Computed values

Crystal  Symmetry  System  Theory  Remark  Result
Na2TaVSe4  P-6m2  -  mTASK  -  calculated highest occupied to lowest unoccupied eigenvalue gap 0.000 eV
NaSr2RuO6  P2_1/c, #14  neutral Sr(Na), supercell size: 40 atoms  HSE  -  calculated highest occupied to lowest unoccupied eigenvalue gap 0.447 eV; total magnetic moment per cell 5 μ_B; maximum local spin moment 1.125 μ_B
In3GaN4  I-42m, #121  neutral Ga(i), supercell size: 32 atoms  GGA-PBEsol  -  calculated highest occupied to lowest unoccupied eigenvalue gap 0.000 eV
Ga7NP3As3  Cm, #8  -  r2SCAN+SOC  -  calculated highest occupied to lowest unoccupied eigenvalue gap 0.000 eV
H2CuSe2O6  P21/c  -  PBE0  not the ground state  calculated highest occupied to lowest unoccupied eigenvalue gap 4.396 eV; maximum local spin moment 0.774 μ_B
M-fergusonite LuNbO4  -  Na(Nb), substituted fraction x = 1/4  rev-vdW-DF2  -  calculated highest occupied to lowest unoccupied eigenvalue gap 0.356 eV
CaAlB3O7  Cmme  neutral B vacancy (site 1 of 2), 48-atom cell  CAM-B3LYP  -  calculated highest occupied to lowest unoccupied eigenvalue gap 4.810 eV; total magnetic moment per cell 3 μ_B; maximum local spin moment 0.588 μ_B
Cs2V5O13  I4mm, #107  -  HSE12s  -  calculated highest occupied to lowest unoccupied eigenvalue gap 2.994 eV; maximum local spin moment 0.761 μ_B
InGaN2  Amm2  neutral Ga vacancy (site 1 of 2), 32-atom cell  DFT-LDA  -  calculated highest occupied to lowest unoccupied eigenvalue gap 0.000 eV
CuInBrI3  P1, #1  Te(I) (site 3 of 3), substituted fraction x = 1/15  DD-RSH-CAM  -  calculated highest occupied to lowest unoccupied eigenvalue gap 2.462 eV; total magnetic moment per cell 1 μ_B; maximum local spin moment 0.605 μ_B
SnGe11  P31m, #157  -  HSE  -  calculated highest occupied to lowest unoccupied eigenvalue gap 0.124 eV
Cd5ZnTe6  R3  Cl substituting for Te (site 3 of 4), 1 in 12  HSE  -  calculated highest occupied to lowest unoccupied eigenvalue gap 0.000 eV
chalcopyrite CuBS2  -  Se(B), substituted fraction x = 1/10  DD-RSH-CAM  -  calculated highest occupied to lowest unoccupied eigenvalue gap 0.945 eV; total magnetic moment per cell 1 μ_B; maximum local spin moment 0.229 μ_B
W2SeTe3  P-3m1, #164  As(Se), substituted fraction x = 1/8  SOGGA  doubtful: the moment doesn't fit the electron count, so bands are partly filled on this k-mesh  calculated highest occupied to lowest unoccupied eigenvalue gap 0.000 eV
Al3B3P4As2  Cm, #8  Ni(Al) (site 1 of 3), substituted fraction x = 1/6  r²SCAN  -  calculated highest occupied to lowest unoccupied eigenvalue gap 0.000 eV
PbSnSSe  P2/m, #10  Bi(Pb) (next to 4 S and 2 Se), substituted fraction x = 1/8  vdW-DF3-opt2  -  calculated highest occupied to lowest unoccupied eigenvalue gap 0.000 eV
Rb2IrO2F4  C2/m, #12  Se(O), substituted fraction x = 1/8  r2SCAN0  -  calculated highest occupied to lowest unoccupied eigenvalue gap 2.719 eV; total magnetic moment per cell 4 μ_B; maximum local spin moment 0.760 μ_B
LaGaGe  P3m1, #156  -  r2SCANh  -  calculated highest occupied to lowest unoccupied eigenvalue gap 0.032 eV
Ga2PSb  P3m1  -  r²SCAN  -  calculated highest occupied to lowest unoccupied eigenvalue gap 0.000 eV
K2SiAs2  Ibam, #72  Se(As), substituted fraction x = 1/12  evGW0@r2SCAN  -  calculated highest occupied to lowest unoccupied eigenvalue gap 1.052 eV
Ga8P5As3  R3m, #160  neutral V(P) (site 2 of 5), supercell size: 48 atoms  GGA-PBEsol  -  calculated highest occupied to lowest unoccupied eigenvalue gap 0.000 eV
Ta2RuNiSi2  R3m, #160  neutral Si(i), supercell size: 24 atoms  HISS  doubtful: a label or description may not fit the structure that was computed  calculated highest occupied to lowest unoccupied eigenvalue gap 0.064 eV
Ti3InN  R-3m, #166  W(Ti), substituted fraction x = 1/21  r²SCAN  -  calculated highest occupied to lowest unoccupied eigenvalue gap 0.000 eV
InSbSSe2  -  neutral In vacancy in a sheet, 35-atom cell  HSE  -  calculated highest occupied to lowest unoccupied eigenvalue gap 0.000 eV